When fluorine substituting for oxygen in amorphous InGaZnO4 generated with a cooling rate of 3 K/ps (host O site with Ga/Zn/In/In neighbours originally at 1.85/1.96/2.16/2.38 Å) is calculated with DFT-HSE06 (remark: a learned potential made the glass; not checked against measurements; one site in one model), the Fermi level, counted upwards from the conduction band minimum, at which the ion takes two electrons and parts into a neutral O vacancy and a distant ion (charge +1) is 0.27 eV.